Simulation summary

DFT (r2SCAN) predicts that GSO (Gd₂SiO₅) (remark: the magnetic order is undecided) has a net moment of 0.0 μB per atom.

DFT (r2SCAN) predicts that Au₅Ge₃F in C2/m has a net moment of 0.0 μB per atom.

r2SCAN+rVV10 gives Sn₂Se₇ in P3̄1m a net moment of 0.0 μB per atom.

r2SCAN+rVV10 predicts that Ag2Be2SnS5 in P21 has a net moment of 0.0 μB per atom.

r2SCAN+rVV10 predicts that In4BiSb3 in P2/m has a net moment of 0.0 μB per atom.

DFT (r2SCAN) predicts that Sr₂NiGa₅Si in Pmma has a net moment of 0.0 μB per atom.

DFT (r2SCAN) predicts that Au₂TaF₃ in P2₁/m has a net moment of 0.0 μB per atom.

DFT (r2SCAN) predicts that W₅Be₄B₂ in I4/mmm has a net moment of 0.0 μB per atom.

r2SCAN+U predicts that Ca₂VO₄ in Pbca has a net moment of 0.0 μB per atom.

r2SCAN+rVV10 predicts that MnRh₂S₄ in Fd3̄m has a net moment of 0.0 μB per atom.

DFT (r2SCAN) gives Mn₂GaSi in P3̄1m a net moment of 1.4 μB per atom.

r2SCAN+U gives KBa₅Fe₇O₁₆ in I4̄ a net moment of 0.2 μB per atom.

r2SCAN+rVV10 gives Cu₃AlAs₂ in Amm2 a net moment of 0.0 μB per atom.

DFT (r2SCAN) gives MnRu₃Si₄ in R3 a net moment of 0.5 μB per atom.

r2SCAN+rVV10 predicts that Mg₅CBi₂ in C2/c has a net moment of 0.0 μB per atom.

DFT (r2SCAN) gives Al₁₇O₂₁N₃ in P1 a net moment of 0.0 μB per atom.

r2SCAN+U predicts that Cu₂ZnNiO₅ in R3̄m (remark: the magnetic order is undecided) has a net moment of 0.2 μB per atom.

r2SCAN+rVV10 gives La2AlSe5 in P21/m a net moment of 0.0 μB per atom.

DFT (r2SCAN) predicts that Co₂ZnGa in I4/mmm has a net moment of 0.0 μB per atom.

r2SCAN+U predicts that CaTiP₂O₆ in P3̄m1 has a net moment of 0.0 μB per atom.

DFT (r2SCAN) predicts that Zr₂AgB₃ in R3̄m has a net moment of 0.0 μB per atom.

DFT (r2SCAN) predicts that Lu₂Fe₃Si₄ in Cmcm (remark: the magnetic order is undecided) has a net moment of 0.0 μB per atom.

DFT (r2SCAN) gives TaFeAl₂ in R3m (remark: the magnetic order is undecided) a net moment of 0.0 μB per atom.

DFT (r2SCAN) gives MoCo₂Pt in I4̄m2 a net moment of 0.7 μB per atom.

r2SCAN+rVV10 gives SrCaAu2As2 in Pmma a net moment of 0.0 μB per atom.

DFT (r2SCAN) predicts that Co₃Pd₂Cu₄H₅ in I4/mmm has a net moment of 0.0 μB per atom.

DFT (r2SCAN) gives Nb₃C₃Sb in P2₁/m a net moment of 0.0 μB per atom.

DFT (r2SCAN) gives Ga2RuO6 in P21/c a net moment of 0.0 μB per atom.

DFT (r2SCAN) gives Sr₃As₂ in Cmcm a net moment of 0.0 μB per atom.

DFT (r2SCAN) predicts that CaPdO₃ in Cmcm has a net moment of 0.0 μB per atom.

DFT (r2SCAN) predicts that MgAl3GeN5 in P21 has a net moment of 0.0 μB per atom.

DFT (r2SCAN) predicts that Ge3WN6 in P21 has a net moment of 0.0 μB per atom.